Computed values

C5 Ge1 Si5 Sn1 (space group P3m1) | r²SCAN | lowest zone-center optical phonon frequency (negative if imaginary): 77.56 cm-1
Ta4 Ti1 (space group R-3m), -3.6% biaxial strain parallel to (0001) | GGA-PBEsol | lowest zone-center optical phonon frequency (negative if imaginary): 100.5 cm-1
Ba4 F1 O3 (space group Pm-3m) | DFT-LDA | lowest zone-center optical phonon frequency (negative if imaginary): 84.89 cm-1
F3 N1 O4 Sn3 (space group R3) | r²SCAN | lowest zone-center optical phonon frequency (negative if imaginary): 47.61 cm-1 | average high-frequency dielectric constant: 3.424 | long-wavelength refractive index n∞ averaged over polarisation directions: 1.851